Simulation summary

formula	case	functional	remark	solution energy (taking up bixbyite Sc2O3 and giving off monoclinic HfO2) [eV per Sc]
M-phase (P21/c) HfO2 (-111) film with 6 layers of metal ions and vacuum on both sides	clean surfaces, 2 Sc substituting for Hf and 1 O vacancy per 44 Å² cell, dopants in the surface cation layer	one-shot HSE06 on r2SCAN+rVV10 orbitals and geometries	not checked against measurements	0.074